Calculated properties

| Crystal | Space group | System | Functional | Remark | Result |
|---|---|---|---|---|---|
| RuAl | Pm-3m | Mg on Al's site at the antiphase boundary on (112), with a shift of 1/2[11-1], after sliding sideways from the ideal structure | DFT-r2SCAN | not checked against measurements | segregation energy at the site closest to the fault plane (negative = bound) -0.596 eV |
| aluminum | Fm-3m | V on Al's site at the top of the slip by 1/6[11-2] on (111) | PBEsol on r2SCAN geometries | not checked against measurements; this method finds another magnetic state | segregation energy at the site closest to the fault plane (negative = bound) 0.149 eV; E_seg at the most stable site near the fault, negative for binding 0.010 eV |
| molybdenum | Im-3m | Be on Mo's site at the top of the slip by 1/2[11-1] on (112) | PBEsol on r2SCAN geometries | not checked against measurements | segregation energy at the site closest to the fault plane (negative = bound) -0.696 eV |
| substitutional Ru at a top-layer Ni site of the Ni-terminated δ-Ni2Si(100) surface | - | lattice parameters b < a < c | RPBE on rescaled rev-vdW-DF2 geometries | the same calculation in rev-vdW-DF2 missed its lab check on pure metals | solute segregation energy (zero at the corresponding site 4.4 Å deep, negative where this site is more stable) 0.50 eV |
| IrAl | Pm-3m | Zr on Ir's site at the antiphase boundary on (110), 1/2[1-11] translation, with the structure then moved off ideal parallel to the fault plane | DFT-r2SCAN | not checked against measurements | segregation energy at the site closest to the fault plane (negative = bound) -1.661 eV |
| Rh | Fm-3m | Pd on Rh's site at the coherent twin boundary on (111) | RPBE on r2SCAN geometries | not checked against measurements | segregation energy at the site closest to the fault plane (negative = bound) -0.017 eV |
| iridium | Fm-3m | interstitial H at the intrinsic stacking fault on (111) | PBEsol on r2SCAN geometries | not checked against measurements | ΔE_seg, most favourable site in the fault, negative values favouring segregation 0.009 eV |
| niobium | Im-3m | P on Nb's site at the top of the slip by 1/2[1-11] on (110) | PBEsol on r2SCAN geometries | not checked against measurements | segregation energy at the site closest to the fault plane (negative = bound) -0.440 eV |
| nickel monoaluminide | Pm-3m | Sc on Ni's site at the antiphase boundary on (112), one half-crystal displaced by 1/2[11-1] relative to the other | PBEsol on r2SCAN geometries | not checked against measurements; the reference site may not be converged; may be too low, as whole planes slid | segregation energy at the site closest to the fault plane (negative = bound) -1.259 eV |
| one Sb atom filling a single Ir vacancy 0.6 Å beneath the Si-terminated (011) facet of IrSi | - | unit cell with b < a < c, Sb leaves the site during geometry optimization | r2SCAN+rVV10 on rescaled rev-vdW-DF2 geometries | the same calculation in rev-vdW-DF2 missed its lab check on pure metals; metastable, as the impurity lies lower away from the site; reference state: a whole plane shifted sideways, so it may depend on the slab's size; reference state: metastable, as a structure with a displaced host atom lies lower | solute segregation energy (zero at the corresponding site 3.5 Å deep, negative where this site is more stable) -2.38 eV |
| ruthenium | P63/mmc | Pd on Ru's site at the coherent twin boundary on (10-11) | DFT-r2SCAN | not checked against measurements | ΔE_seg (smaller-volume site in the fault plane, negative = segregation favored) -0.045 eV; E_seg at the most stable site near the fault, negative for binding -0.095 eV |
| silicon carbide | F-43m | Bi on Si's site at the coherent twin boundary on (111), rotation-type twin, total supercell charge +1 | DFT-r2SCAN | not checked against measurements | dopant segregation energy at the site closest to the fault plane, taken from the side of the polar fault with the lower dopant energy, negative values meaning segregation is favored 0.058 eV; dopant segregation energy at the most favorable site near the fault, taken from the side of the polar fault with the lower dopant energy, negative values meaning segregation is favored 0.000 eV |